Computed values

With r2SCAN meta-GGA, we obtain for Si substituting for C (next to 1 Hf and 5 Ti) in Hf2Ti3C4 [C2/m] (1 in 12) a substitution energy of 3.09 eV.

Calculations on La substituting for Sr in BiCuSr [P4/nmm] (1 out of 8) with PET-MAD-S 1.6 (machine-learned potential) yield a substitution energy of -0.36 eV.

Calculations on Sn substituting for Ga in Ga$_2$In [Fd-3m] (1 out of 16) with HSE06 hybrid DFT (remark: doubtful) yield a substitution energy of 0.11 eV.

With DFT (PBEsol), we obtain for As substituting for P (site 3 of 3) in Al$_4$NP$_3$ [R3m] (1 out of 12) a substitution energy of 0.50 eV.

With r2SCAN+SOC, we obtain for S substituting for P (next to 3 Pd) in PdPtLa$_2$P$_2$ [P-6m2] (1 out of 8) (remark: doubtful: it includes the strain energy of another functional's geometry) a substitution energy of -0.33 eV.

With r2SCAN meta-GGA, we obtain for substitutional Re in palladium (Pd) (1 out of 27) a substitution energy of -0.10 eV.

With SevenNet-l3i5 (machine-learned potential), we obtain for Cl substituting for S (5-fold site) in CuURbS$_3$ [Cmcm] (1 out of 18) a substitution energy of -0.20 eV.

Calculations on Bi substituting for Sb (site 1 of 3) in ordered AlAs$_{0.5}$Sb$_{0.5}$ [Cm] (1 out of 8) with PET-MAD-S 1.6 (machine-learned potential) yield a substitution energy of 0.51 eV.

With vdW-DF-cx, we obtain for Al substituting for Mg in CaMgGa2 [P4/mmm] (1 in 8) (remark: doubtful: it includes the strain energy of another functional's geometry) a substitution energy of 0.32 eV.

Calculations on Na substituting for La (site 1 of 2) in cubic lanthanum(III) oxide (1 out of 16) with SevenNet-0 (machine-learned potential) yield a substitution energy of 7.49 eV.

Calculations on I substituting for S (4-fold site) in trivanadium tetrasulfide (V$_3$S$_4$) [P6$_3$/m] (1 out of 16) with r2SCAN+SOC (remark: doubtful: it includes the strain energy of another functional's geometry) yield a substitution energy of 1.62 eV.

With DFT (PBEsol), we obtain for Sr substituting for La in In$_6$YLa [P4/mmm] (1 out of 4) a substitution energy of 0.79 eV.

Calculations on Sb_Se in Mo2SSeTe2 [No. 1] (1 in 6) with rVV10 yield a substitution energy of 1.73 eV.

Calculations on S substituting for N (site 2 of 4) in HfAl$_6$MgN$_8$ [C2/m] (1 out of 16) with r2SCAN meta-GGA (remark: doubtful) yield a substitution energy of 4.06 eV.

With r2SCAN meta-GGA, we obtain for Zr substituting for Ti (next to 4 Co, 6 Ti and 4 W) in Co$_3$WTi$_4$ [P4/mmm] (1 out of 16) a substitution energy of 0.68 eV.

With PET-MAD-S 1.6 (machine-learned potential), we obtain for P substituting for Ir in Ba2IrO4 [I4/mmm] (1 in 5) a substitution energy of -3.98 eV.